{"compound": "non-crystalline InGaZnO₄", "system": "H atom (neighbours Ga at 1.79 Å (which has 4 O), Zn at 1.88 Å (3 O); nearest O at 2.63 and 2.64 Å) at an O vacancy holding one H (charge +1; as H on metal; the missing O was bonded to 1 In, 2 Ga and 1 Zn; nearest metals Ga at 1.9 Å, Zn at 2.1 Å, In at 2.3 Å, Ga at 2.5 Å and Ga at 2.9 Å)", "method": "LAK on r²SCAN geometries", "remark": "such values missed their lab check, which had only other elements; a learned potential made the glass", "quadrupole coupling C_Q of ²H [MHz]": 0.038, "field-gradient asymmetry η": 0.42}